Formula	Theory	Remark	Standard reduction potential vs. SHE [V]
reduction half-cell [Ge(OH)3(H2O)2]⁺ + 2 e⁻ ⇌ [Ge(OH)3]⁻ + 2 H2O (aqueous)	ωB97M-V/SMD//B3LYP-D4 with no outer waters and a literature proton hydration energy	this method missed its lab check; the method's mean absolute error on like measurements is 0.49 V	-0.11